DFT results

Task: estimate the PBE result for a two-dimensional structure of WSeTe (+1.6% biaxial strain in its plane) (remark: doubtful).
Answer: electron affinity 4.15 eV

Task: estimate the r2SCAN result for a sheet of Al2SeS.
Answer: electron affinity 3.87 eV

Task: estimate the PBE result for a sheet of GeSb2Se4 (remark: doubtful).
Answer: electron affinity 5.62 eV

Q: What does PBE give for a two-dimensional structure of SnGeS4 (+2% uniaxial strain in its plane, at right angles to a shortest lattice vector)?
A: The electron affinity is 5.67 eV.